First-principles data

[r2SCAN+rVV10] (111)-oriented TiN with one NH on every N site of the next growth layer, Ti atom (in C7H13N2Ti; bonded to 2 N and 5 C, and to N of the surface) of the adsorbed product of the step N-Ti(C5H5)(NMe2)2* + NH3 → N-Ti(C5H5)(NH2)(NMe2)* + HNMe2 (earlier: TiCp(NMe2)3 binds at N-H and loses NMe2 as HNMe2), at a coverage of 1.08/nm² (remark: an idealized termination; the product may have lower forms): minimum Ti–N bond length = 1.93 Å, largest bonded Ti–N distance = 2.00 Å, minimum Ti–C bond length = 2.39 Å, largest bonded Ti–C distance = 2.51 Å, distance from adsorbate Ti to the bonded surface N atom = 1.94 Å, Δz above the uppermost heavy atom of the adsorbate-free surface = 2.1 Å